HSE06 with spin–orbit coupling run on interface of GaSb₀.₆₈₇₅As₀.₃₁₂₅ with InAs on In₀.₈₇₅Al₀.₁₂₅As(001) finished: barrier height for electrons going from GaSb0.6875As0.3125 to InAs = -0.609 eV, barrier height for holes going from GaSb0.6875As0.3125 to InAs = 0.450 eV, theoretical bandgap of GaSb0.6875As0.3125 = 0.467 eV, theoretical bandgap of InAs = 0.308 eV
DFT (r2SCAN) run on MnFe₆CoRhPt (P4mm) finished: maximum magnetic moment on an individual atom = 3.95 Bohr magnetons, magnetisation μ_0M = 2.23 T, absolute DOS spin polarization at E_F = 32 %, lowest energy among non-FM spin configurations, referenced to FM = 9 meV per magnetic atom
r²SCAN with hybrid band edges run on 4H-SiC channel with an amorphous Al₀.₇Si₀.₃O₀.₆₆N₀.₆₆ dielectric (remark: a learned potential made the glass) finished: valence band offset (VBO, hole barrier) = 1.27 eV
HSE06 with spin–orbit coupling run on interface of Ga₀.₀₆₂₅In₀.₉₃₇₅As with In₀.₂₅Al₀.₇₅As₀.₂₅Sb₀.₇₅ on InAs(001) finished: barrier height for electrons going from Ga0.0625In0.9375As to In0.25Al0.75As0.25Sb0.75 = 1.40 eV, barrier height for holes going from Ga0.0625In0.9375As to In0.25Al0.75As0.25Sb0.75 = -0.219 eV, theoretical bandgap of Ga0.0625In0.9375As = 0.277 eV, theoretical bandgap of In₀.₂₅Al₀.₇₅As₀.₂₅Sb₀.₇₅ = 1.46 eV
r²SCAN+rVV10 run on P4/nmm CuMnAs(110) grown on P6₃mc AlN(0001)A finished: shortest nearest-neighbor distance across the interface = 1.87 Å, interface dipole = -0.491 eV
r²SCAN+rVV10 run on Cmc2₁ Si₂N₂O(010) grown on R3̄ CaPtF₆(011̄2) finished: work of interfacial separation = 1.34 J/m², shortest nearest-neighbor distance across the interface = 1.62 Å, interface dipole = -0.889 eV
DFT (r2SCAN) run on amorphous Al₂O₃ with an InPt metal gate (remark: a learned potential made the glass; this method failed a lab check: effective work function on HfO₂) finished: eWF = 4.26 eV
r²SCAN+rVV10 run on Cmcm CaAg(001) grown on Fm3̄m NaF(100) (remark: this method failed a lab check: work of separation) finished: work of interfacial separation = 0.440 J/m²
r²SCAN+rVV10 with HSE06 band edges run on 2D heterostructure PtTe₂/W₀.₅Mo₀.₅Se₂ finished: barrier height for electrons going from W0.5Mo0.5Se2 to PtTe2 = -0.224 eV
r²SCAN+rVV10 with HSE06 band edges run on Pm3̄m SrTiO₃(110)/I4̄2d CuInS₂(110) heterojunction finished: barrier height for holes going from SrTiO₃ to CuInS₂ = -2.25 eV, barrier height for electrons going from CuInS₂ to SrTiO₃ = -0.103 eV
r²SCAN+rVV10 run on Fm-3m Al(100) on Fm-3m CaSe(100) finished: shortest nearest-neighbor distance across the interface = 2.76 Å, interface dipole = 1.03 eV
r²SCAN with hybrid band edges run on 4H-SiC channel with an amorphous TiZrO₄ dielectric (remark: a learned potential made the glass) finished: valence band offset (VBO, hole barrier) = 2.06 eV